First-principles data

Task: estimate the r2SCAN result for Ru2TiMoSi4 (space group Pm).
Answer: average Ru-site bond length (7 nearest neighbors) 2.534 angstrom